Calculated properties

Within optB86b-vdW, NbCu2 in P6/mmm is found to have a density of states within about 0.2 eV of the Fermi energy of 0.308 states/eV per atom and an avg. Fermi velocity v_F of 5.398 10⁵ m/s. A (11-20)-oriented surface of TaVCrC2 in R3m (8.9 Å thin film) was studied in r2SCAN, where its density of states within about 0.2 eV of the Fermi energy equals 0.536 states/eV per atom, its spin polarization near E_F equals 17.45 % and its maximum local spin moment equals 2.202 Bohr magnetons. A (100) slab of Ti7Nb3 (~13 Å thick, indexed on the ordered crystal's axes) was studied in HSE06, where its density of states within about 0.2 eV of the Fermi energy equals 1.006 states/eV per atom. Within HSE12s, the (100) surface of MgInAl in P4/nmm (7.7 Å film) (remark: doubtful) is found to have a density of states within about 0.2 eV of the Fermi energy of 0.445 states/eV per atom. A (0001)-oriented surface of CuZnAs in P-3m1 (7.2 Å thin film) was studied in WC, where its density of states within about 0.2 eV of the Fermi energy equals 0.434 states/eV per atom. A (001)-oriented surface of SrIrO4 in C2/c (5.1 Å thin film) was studied in MGGAC, where its density of states within about 0.2 eV of the Fermi energy equals 0.786 states/eV per atom. A (110)-oriented surface of Hf3CuC in Cmcm (6.3 Å thin film) was studied in HSE12, where its density of states within about 0.2 eV of the Fermi energy equals 0.426 states/eV per atom. Within LDA, a (100) film of CaFeC (about 12 Å thick (on the ordered crystal's own axes), with Cd for the outermost Ca) is found to have a density of states within about 0.2 eV of the Fermi energy of 0.515 states/eV per atom. VCr in Fd-3m was studied in PBEsol, where its density of states within about 0.2 eV of the Fermi energy equals 0.917 states/eV per atom and its avg. Fermi velocity v_F equals 4.655 10⁵ m/s. Within HSE06, a (110) slab of Ti3W2Zn (about 9 Å thick, with hafnium in place of the outermost titanium) is found to have a density of states within about 0.2 eV of the Fermi energy of 0.723 states/eV per atom. Within rVV10, a sheet of Cr2PdTe6 in P-31m (2 layers) is found to have a density of states within about 0.2 eV of the Fermi energy of 0.470 states/eV per atom, a spin polarization near E_F of 27.54 % and a maximum local spin moment of 2.813 Bohr magnetons. TiMoC in I41md was studied in r²SCAN+SOC, where its density of states within about 0.2 eV of the Fermi energy equals 0.648 states/eV per atom.